First-principles data

A Pt-on-Rh substitution (Pt(Rh)) (next to 1 Au and 6 La) in La-Rh-Co-Au compound La6Rh2CoAu [R3] (1 out of 8) was studied in GGA-PBEsol, where its DOS within ~0.4 eV of E_F equals 0.860 states/eV per atom.
Within r²SCAN, In substituting for Ge (site 3 of 3) in Sr2Pt3ZnGe4 [C222] (1 in 12) is found to have a DOS within ~0.4 eV of E_F of 0.388 states/eV per atom.
Within SG4, a Se-on-S substitution (Se(S)) (next to 4 Ba and 2 La) in barium lanthanum sulfide (Ba5La3S8) [R-3m] (1 out of 16) is found to have a DOS within ~0.4 eV of E_F of 0.357 states/eV per atom.
Within GGA-PBEsol, calcium hafnium platinum phosphide (Ca2HfPt7P3) [F222] is found to have a DOS within ~0.4 eV of E_F of 0.334 states/eV per atom.